## Sn2FeLa6 in #225
r²SCAN results
enthalpy of formation: -0.47 eV per atom

## In2GeSe in #122
HSE results
computed minimum vertical gap between the valence and conduction bands: 0.48 eV
bandgap calculated with spin–orbit coupling (SOC): 0.38 eV

## Nb2BiO6 in #12
r²SCAN results
enthalpy of formation: -2.41 eV per atom

## cadmium polonide (CdPo) in #216
HSE results
computed minimum vertical gap between the valence and conduction bands: 0.14 eV
bandgap calculated with spin–orbit coupling (SOC): 0.00 eV

## YPd5P in P4/mmm
r²SCAN results
modulus of rigidity: 47 GPa
elastic modulus: 127 GPa

## Al11TlMg17 (110) in #8
RPBE results
E_ads(N) from RPBE: -0.66 eV

## YHgIn in P-62m, (11-21) surface
r²SCAN results
surface energy σ: 0.85 J m-2

## sulvanite-type copper vanadium telluride in #215
an optimally tuned hybrid with spin-orbit coupling results
computed energy band gap: 1.02 eV

## Ru3Si in #123
r²SCAN results
modulus of rigidity: 183 GPa
elastic modulus: 458 GPa

## η-Hf3N2 in #166
r²SCAN results
modulus of rigidity: 152 GPa
elastic modulus: 371 GPa

## Mn3Fe in Immm, (112) surface
r²SCAN results
surface energy σ: 1.99 J m-2

## Sc4Sb3 (211) in #220
r2SCAN+rVV10 results
surface energy σ: 1.24 J m-2